Simulation summary

compound; symmetry; functional; bulk modulus [GPa]
BaRuAs; P4/nmm; HSE06; 34
La2Ge2S3OCl2; Pm; MACE-MPA-0 (machine-learned potential); 22
V3PdN; Pm-3m; GGA-PBEsol; 253
BaAgZnGa2; I-4m2; HSE06; 50
CdBeZn2S4; P3m1; PET-OMat-S (machine-learned potential); 67
Rb2PdF3Br; Amm2; SevenNet-l3i5 (machine-learned potential); 16
HfTi2Rh2NiAl3; Amm2; MACE-MPA-0 (machine-learned potential); 153
Hf2Nb2In; I4/mmm; GGA-PBEsol; 131
Sr4SnP; P4/mmm; GGA-PBEsol; 32
PdRhIn2; P4/mmm; GGA-PBEsol; 155
ordered Ba0.5Sr1.5Au2Sn; C2; GGA-PBEsol; 53
TiHf2CN2; I4mm; PET-OMAD-S (machine-learned potential); 247